With hybrid DFT (HSE06), we obtain for copper silver indium selenide (CuAgIn<sub>2</sub>Se<sub>4</sub>) [I-4] (remark: doubtful: it includes the strain energy of another functional's geometry) a mixing enthalpy with respect to I-42d CuInSe<sub>2</sub> and I-42d AgInSe<sub>2</sub> of 6.098 meV/atom.
Experiment gives LiCl (Fm-3m) a band gap of 9.4 eV (rock salt, mostly low-temperature values). Calculations on B1 lithium chloride with GW (G0W0 from PBE) yield a calculated E<sub>g</sub> of 8.8 eV.
Calculations on magnesium scandium germanide (MgScGe<sub>2</sub>) [Amm2] with DFT (PBEsol) yield a ΔE<sub>f</sub> of -0.5 eV atom⁻¹.
Calculations on the (10-10) surface of SnPb2Si3Ge6 [P31m] (6.2 Å film) with DFT (LDA) yield a work function φ of 4.2 eV.
Calculations on a neutral Te interstitial in WMoSTe3 [P3m1] (24-atom cell, from the pure elements) with PET-OMat-S (machine-learned potential) (remark: doubtful: it includes the strain energy of another functional's geometry) yield a defect formation enthalpy ΔH<sub>f</sub> of 3.9 eV.
Calculations on MoW<sub>3</sub>GeSi<sub>7</sub> [I4mm] with DFT (PBEsol) yield a DOS near E<sub>F</sub> (about ±0.4 eV) of 0.152 states/eV per atom.
With SevenNet-0 (machine-learned potential), we obtain for Nb<sub>2</sub>CO [P-6m2] a ΔE<sub>f</sub> of -0.9 eV atom⁻¹.
With HSE06@PBE, we obtain for magnesium phosphide(11-20) surface [P-3m1] (8.3-Å-thick slab) an ionization potential of 4.8 eV.